At the G0W0@HSE06 level, Li4SrAs2 [R-3m] (start: HSE06) shows a lowest direct QP gap from one-shot GW starting from HSE06 of 2.72 eV and an excess of the smallest direct quasiparticle bandgap over the fundamental one in one-shot GW from HSE06 of 0.64 eV.

At the hybrid DFT (HSE06) level, defect chalcopyrite CdGa2Te4 shows a calculated direct band gap of 1.95 eV.

At the DFT (r2SCAN) level, VRhGe [Pnma] shows an elastic shear modulus of 78 GPa and an elastic modulus of 203 GPa.

At the PBE+D3 level, δ-AlO(OH) [Pmn2_1] shows a formation enthalpy of -2.33 eV per atom. When Al2O3(H2O) (boehmite, Cmcm) is measured, the formation enthalpy is -1980.7 kJ/mol (298 K).

According to HSEsol, Rb2ZrSe3 [C2/c] has a formation enthalpy of -1.52 eV per atom.

According to DFT (r2SCAN), FeGeAs2 [I-42d] has a calculated direct band gap of 0.40 eV.

According to r2SCAN+U, PbCrO3 [Pnma] has an average volume per atom of 11.5 A^3/atom.

At the DFT (r2SCAN) level, NaV2F6 [P4_2/mnm] shows a maximum atomic magnetic moment μ_max of 1.91 Bohr magnetons, a μ_0M_s of 0.53 T, a magnitude of the spin polarization at the Fermi level of 100 % and a magnetic energy difference ΔE = E_other − E_FM (lowest-energy other order) of 18.3 meV per magnetic atom.